At the SOGGA level, the Ba(La) defect in tetragonal LaAuBi2 (#129) (1-in-8 replacement) shows a DOS within ~0.4 eV of EF of 0.447 states/eV per atom.
According to PET-MAD-S 1.6 (machine-learned potential), the neutral V(Si) defect (site 3 of 5) in trigonal Si5C3 (#156) (Si-rich case, periodic cell with 32 atoms) has an E_f of -1.28 eV.
At the HSE06 hybrid DFT level, monoclinic YPtAg (#11) shows a calculated E_gap of 0.00 eV.
At the r2SCAN meta-GGA level, the (100) surface of Mg3Zn2 (Immm) (4.4 Å film) shows a nearest-neighbor distance averaged over all atoms of 2.744 Å, a film thickness t from the outermost nuclear positions of 2.442 Å and a minimum interatomic distance of 2.664 Å.